{"formula": "hexagonal TiCoSi", "sg": "P-62m", "case": "Cd at the Si position (Cd(Si)) (next to 3 Co and 6 Ti), 1 in 9", "xc": "PET-OMat-S (machine-learned potential)", "substitutional energy [eV]": 3.48}
{"formula": "tetragonal Ni5AuCo2", "sg": "I4/mmm", "xc": "PBEsol", "magnetization M [Bohr magnetons per atom]": 0.84}